r2SCAN with HSE06 band edges run on NbAl3 on Ge(001) (remark: this method failed its lab check) finished: n-type Schottky barrier = 0.52 eV, p-type Schottky barrier = 0.13 eV
r2SCAN+rVV10 run on InOF(011)/LaP(100) interface finished: W_sep = 0.97 J/m2, shortest distance across the interface = 2.41 Å, potential step due to the interface dipole = 0.43 eV
HSE06 run on substitutional In on the Si site at the C49-TiSi₂(131)/Si(111) interface, 1.3×10¹⁴ per cm² (remark: a nearly equal site gives another shift; an idealized interface; the same calculation in r2SCAN failed its lab check) finished: energy with respect to the main interfacial site when replacing Si in the silicon interior = 1.43 eV, E(Si site, 3rd atomic layer of Si) − E(main interface site) = 0.53 eV, energy for Si-site substitution in the second atomic layer of Si with respect to the main interfacial site = 0.00 eV, dopant energy at an Si lattice site in layer 1 of C49-TiSi₂, with the main interface site as zero = 0.11 eV, −E_seg for a dopant on the Si site in bulk C49-TiSi₂, with E_seg = E(main interface site) − E(bulk) = 1.15 eV
r2SCAN+rVV10 run on orthorhombic SrZrO₃(001)/YScO₃(001) interface finished: W_sep = 3.13 J/m2, shortest distance across the interface = 2.07 Å, potential step due to the interface dipole = 0.10 eV